Simulation summary

Formula	System	Theory	Remark	Result
gas-phase dissociative electron attachment e⁻ + SeH(OEt) → Se(OEt) + H⁻	-	r2SCAN-D4//ωB97X-D3(BJ)	not checked against measurements	thermochemical threshold Eth(0 K) 2.21 eV
amorphous Al2O3 with 7.2 F atoms/nm²	surface Al atom (bonded to F and 3 O; 1.6 Å below the adsorbate-free surface's top heavy atom) beside intact adsorbed EtSH, coverage 0.90 per nm²	r2SCAN ΔSCF on r2SCAN+rVV10 geometries	its lab check passed, but had no case like this; one small patch, and a learned potential made the glass; the surface is metastable, as it has a lower form; a bond of the surface opens	Al 2p3/2 binding energy shift relative to the substrate peak -0.10 eV; Al 2p3/2 XPS shift due to initial-state effects, measured from the substrate's own peak -0.53 eV; final-state component of the Al 2p3/2 CLS (referenced to the substrate line) 0.43 eV
two-atom system of uncharged Si and Lu in free space	lowest electronic state found, relative to the separate atoms	scalar-relativistic ωB97M-V	not checked against measurements	energy relative to the separated atoms at R = 0.25 Å 9385.8 eV; energy relative to the separated atoms at R = 0.3 Å 5939.8 eV; energy relative to the separated atoms at R = 0.35 Å 3953.0 eV; energy relative to the separated atoms at R = 0.4 Å 2743.8 eV; energy relative to the separated atoms at R = 0.45 Å 1958.3 eV; energy relative to the separated atoms at R = 0.5 Å 1418.1 eV
amorphous indium gallium zinc oxide with an atomic ratio of In:Ga:Zn = 3:1:1	O atom (bonded to 3 In and 1 Ga; 3.37 Å from the defect) at an O vacancy (charge +2; the missing O was bonded to 2 In and 2 Zn; nearest metals Zn at 2.2 Å, In at 2.4 Å, In at 2.5 Å, Zn at 2.7 Å and Ga at 3.4 Å)	HSE06 on r2SCAN geometries	such values missed their lab check; a learned potential made the glass	C_Q(¹⁷O) -3.13 MHz
fluorine at the Σ5 (210)[001] symmetric tilt grain boundary in fcc rhodium	one solute atom per 0.81 nm²	RPBE	only its sign in r2SCAN was checked against measurements	change in Griffith work of interfacial separation per solute atom (Rice-Wang, negative if embrittling), solute at the energetically preferred site on either fracture surface -2.95 eV
Cu2O(100) surface bearing 5.6 bridging OH groups per nm², representing the native oxide of copper	reaction HfI4 → HfI3* + I* (with one of the surface's OH pulled off it and onto the Hf in the product's settled form), 1.43 nm² cell	HSE06-D3(BJ)//r2SCAN+rVV10	not checked against measurements	annealed-surface reaction energy, separated reactants to adsorbed products -3.33 eV
amorphous indium gallium zinc oxide with an atomic ratio of In:Ga:Zn = 5:1:3	In atom (bonded to 6 O; 3.85 Å from the defect) at interstitial H (charge -1; as H on metal; nearest metals Zn at 1.7 Å, In at 1.8 Å, Zn at 2.6 Å, Zn at 3.1 Å and Ga at 3.2 Å)	HSE06 on r2SCAN geometries	such values missed their lab check, which had only other elements; a learned potential made the glass; usually not the lowest form at this charge	quadrupole coupling constant C_Q of ¹¹⁵In 161 MHz
the reaction Al(MeCp)Cl* → Al(MeCp)* + Cl* on Al/Sc-terminated Al3Sc(111)	-	harmonic transition-state theory on rev-vdW-DF2	this method missed its lab check on barriers	log10 of the forward rate coefficient in s⁻¹ at 200 °C 11.9; log10 of the forward rate coefficient in s⁻¹ at 300 °C 12.1; log10 of the forward rate coefficient in s⁻¹ at 400 °C 12.2; common logarithm of the rate constant of the back reaction in s⁻¹ per site, at 300 °C and unit coverages 10.5
bare ruthenium(0001)	reaction [C5H7O2]* + Ru(cymene)(chd) → [C5H7O2]Ru(cymene)* + chd (Ru(cymene)(chd) = (1,3-cyclohexadiene)(p-cymene)ruthenium) at a full inhibitor layer of acetylacetone (enol) (bound by Hacac → C5H7O2* + ½ H2; 2.5 per nm²), 1.57 nm² cell, gas at 10 Pa	transition-state theory on rev-vdW-DF2//r2SCAN+rVV10	not checked against measurements; from a constrained structure, not a true saddle; the products lie above the transition state; with estimated vibrations	log10 of the surface reaction rate constant relative to the adsorbed state, k in s⁻¹, T = 250 °C -9.9
single Mo adatom on Zn-substituted Ta(110) (Zn in 1/4 of the top layer)	-	PBEsol	the same calculation in r2SCAN+rVV10 missed its lab check on metal adatoms; the added element's arrangement is assumed	adatom adsorption energy, E_ads = E(slab+atom) − E(slab) − E(atom) -5.749 eV
CH3CH(a) → CH3C(a) + H(a) on the W(110) facet	-	optB88-vdW//rev-vdW-DF2	the same calculation in rev-vdW-DF2 missed its lab check	activation energy from the adsorbed reactant 0.12 eV
initially bare TiN(100), after adsorbing 11.2 O per nm²	removal of one surface atom as Ti(g), 0.71 nm² cell	r2SCAN+rVV10	not checked against measurements; a rebuilt layer, which a real surface needn't reach; an upper bound; the slab may be too thin	lowest removal energy found among the sites, with any ligands supplied by the surface 13.12 eV